Computed values

When the (10$\bar{1}$1) MgNi$_6$Ge$_6$ surface [P6/mmm, No. 191] (3.8 Å film) is calculated with r2SCAN+rVV10, the average DOS within approximately ±0.2 eV of the Fermi level is 0.566 states/eV per atom. We ran PBEsol on a neutral O vacancy (site 2 of 5) in Fe2B2O5 [P-1] (36-atom cell) and found that its average DOS within approximately ±0.4 eV of the Fermi level is 0.283 states/eV per atom, its near-E$_F$ spin polarization is -85.33 %, its net magnetic moment of the simulation cell (spin only) is 31.93 μ_B and its maximum site-projected spin moment is 3.538 μ_B. When the (010) ordered Hg$_{0.2}$Zn$_{0.8}$S$_{0.8}$Se$_{0.2}$ surface [Imm2, No. 44] (7.8 Å film) is calculated with HSE06, the calculated smallest direct gap is 2.441 eV. We ran PBEsol on a neutral missing Cu atom (v$_{\mathrm{Cu}}$) in K$_3$CuC$_4$N$_4$ [R3c, No. 161] (48-atom cell, from the pure elements) and found that its formation energy E$_f$ is 4.46 eV. We ran TM on Ca$_6$PdAu$_5$ [Cmmm, No. 65] and found that its average DOS within approximately ±0.4 eV of the Fermi level is 0.566 states/eV per atom. When the (110) Sc$_3$RhNi$_2$ surface [P4/mmm, No. 123] (6.6 Å film) is calculated with BEEF-vdW, the vacuum work function is 3.91 eV. We ran DD-RSH-CAM on Cu incorporated on the Zn sublattice (Cu$_{\mathrm{Zn}}$) in Zn$_2$AlNO$_2$ [Cmc2$_1$, No. 36] (1 in 12) and found that its calculated gap between the highest occupied and lowest unoccupied levels is 4.484 eV, its net magnetic moment of the simulation cell (spin only) is 1 μ_B and its maximum site-projected spin moment is 0.882 μ_B. We ran PBEsol on Si incorporated on the As sublattice (Si$_{\mathrm{As}}$) in uranium arsenide [Fm$\bar{3}$m, No. 225] (1 in 16) and found that its substitution energy is 1.49 eV.